Computed values

LDA predicts that P substituting for S in Sc4NS [C2/m] (1 in 6) (remark: doubtful: it includes the strain energy of another functional's geometry) has a ΔE_sub of 1.40 eV. HSE06 predicts that the (110) surface of MgRh2Si [Fm-3m] (10.5 Å film) (remark: doubtful: it includes the strain energy of another functional's geometry) has a specific surface energy of 1.50 J/m^2. PBEsol gives the (100) surface of SmPtSi [I41md] (4.2 Å film) a work function φ of 3.04 eV. PET-OMat-S (machine-learned potential) gives MoNb2W5 [Cmcm] a Debye temperature from elastic wave velocities of 340.0 K. HISS gives a (001)-oriented film of silver ferrite (AgFeO2) (roughly 10 angstroms thick, using the ordered phase's crystallographic axes, outermost silver atoms replaced by copper) a largest atomic spin magnetic moment of 4.049 μB. HSE06 predicts that the (001) surface of Fe5Co6Al [Immm] (11.9 Å film) has a calculated band-gap energy of 0.00 eV. HSE06 gives V(Zn)^× in orthorhombic YZrZn [Cmcm] (36-atom simulation cell) a density of states within about 0.4 eV of the Fermi energy of 0.668 states/eV per atom. PET-OMat-S (machine-learned potential) predicts that tetragonal ordered PdIn0.5Al0.5 [P4/mmm] has a Voigt–Reuss–Hill shear modulus of 41.89 GPa, a Hill-averaged Young's modulus of 112.5 GPa, a c11 of 169.1 GPa, a c12 of 101.9 GPa, a c13 of 93.74 GPa and a c33 of 157.0 GPa. CHGNet 0.3.0 (machine-learned potential) gives hexagonal GdCuCd(10-10) surface [P-62m] (d_slab = 12.8 Å) a specific surface energy of 0.78 J/m^2. PBEsol gives a (11-20)-oriented film of YHfP2 (roughly 8 angstroms thick, using the ordered phase's crystallographic axes, outermost yttrium atoms replaced by lutetium) a density of states within about 0.2 eV of the Fermi energy of 0.431 states/eV per atom. HSE06 gives monoclinic Ni3GeSi2(100) surface [P21/m] (d_slab = 11.4 Å) a work function φ of 4.78 eV. MS-PBEl predicts that Fe3Ir [Pmmn] (remark: doubtful) has a net spin moment of 0.38 μ_B/atom.